Calculated properties

## rhombohedral barium platinum oxide Ba4PtO6 in No. 167
DFT (r2SCAN) results
shear modulus: 39 GPa
modulus of elasticity: 102 GPa

## KTiIO6 in P312
an optimally tuned hybrid with spin-orbit coupling results
theoretical VBM–CBM gap: 4.8 eV

## hexagonal ScTi intermetallic in No. 187, (10-12)-oriented surface
r2SCAN+rVV10 results
surface energy γ: 1.7 J/m^2

## monoclinic Br4NaSb in No. 13
hybrid DFT (HSE06) results
theoretical VBM–CBM gap: 3.2 eV

## orthorhombic indium gallium tin oxide InGaSnO5 in No. 62
DFT (r2SCAN) results
bulk modulus B: 156 GPa

## monoclinic magnesium mercury zinc oxide Mg7HgZn56O64 in No. 8
DFT (r2SCAN) results
net magnetic moment μ: 0.0 μ_B/atom

## La2HfSe5 in Pnma
r2SCAN+rVV10 results
remark: without LO-TO splitting
highest optical phonon frequency at Γ: 211 cm-1

## Ag3Hg2In3Te8 in P-4, interstitial I
the study of a defect (r2SCAN+rVV10, against HSE06's band edges) results
defect formation energy at mid-gap under the most favorable growth conditions: 2.19 eV
interstitial formation energy at mid-gap (elemental reference): 1.13 eV

## orthorhombic lutetium indium oxide LuInO3 in No. 73
DFT (r2SCAN) results
ΔEf: -2.8 eV/atom

## orthorhombic cadmium zinc sulfide Cd2ZnS3 in No. 44, Na_Cd
r2SCAN, against HSE06's band edges results
trap depth of the deepest defect level, relative to the nearest band edge: 0.32 eV
defect acceptor level above the valence band edge: 0.32 eV

## rhombohedral CHf2N in No. 166, F_i
DFT (r2SCAN) results
binding energy for single-F insertion: 0.25 eV
volume occupied by a single inserted F atom: 11.7 Å^3
M_tot(host cell + one F atom) − M_tot(host cell): 0.00 Bohr magnetons

## tetragonal zirconium silicide Zr3Si in No. 86
r2SCAN+rVV10 results
ΔEf: -0.6 eV/atom
observed: formation enthalpy = -52 kcal/mol, or -0.564 eV/atom (single crystal, 298.15 K)

## trigonal Ga2Mg2SSe4 in No. 164
the RPA on parting layers (on PBEsol's orbitals, with r2SCAN+rVV10's spacing and relaxation) results
RPA interlayer binding energy: 13.7 meV Å⁻²

## monoclinic Pd13Ga2 intermetallic in No. 12
DFT (r2SCAN) results
net magnetic moment μ: 0.0 μ_B/atom

## monoclinic titanium vanadium oxide TiV3O9 in No. 9
r2SCAN+U results
ρ_calc: 2.85 g/cm^3
energy relative to competing phases: 46 meV per atom

## hexagonal HfBe2 intermetallic in No. 191, (10-11)-oriented surface
DFT (r2SCAN) results
surface energy γ: 2.1 J/m^2

## rhombohedral potassium zinc phosphide KZn4P3 in No. 166
hybrid DFT (HSE06) results
theoretical VBM–CBM gap: 1.2 eV

## monoclinic Cu11LiO16P4 in No. 8
r2SCANh results
ρ_calc: 4.96 g/cm^3
energy relative to competing phases: 92 meV per atom

## SrCu2S2 in P-3m1
hybrid DFT (HSE06) results
cell volume per atom: 19 Å3/atom

## La4As3 in I-43d, (332) surface
DFT (r2SCAN) results
surface energy γ: 0.9 J/m^2

## Cd5Se4S in P3m1, Cu on Cd's site
r2SCAN+rVV10, against HSE06's band edges results
defect acceptor level above the valence band edge: 1.00 eV
trap depth of the deepest defect level, relative to the nearest band edge: 0.57 eV

## cubic O4Ru, Mo_Ru
r2SCAN+rVV10, against HSE06's band edges results
donor energy level below the bottom of the conduction band: 0.90 eV
trap depth of the deepest defect level, relative to the nearest band edge: 0.90 eV

## tetragonal Ni5Pd3 intermetallic in No. 123
DFT (r2SCAN) results
mean formation energy of a set of vacancies: 1.21 eV

## tetragonal potassium lanthanum zirconium oxide KLaZrO4 in No. 129
r2SCAN+rVV10 results
ρ_calc: 5.02 g/cm^3
energy relative to competing phases: 20 meV per atom
cohesion energy: 6.56 eV/atom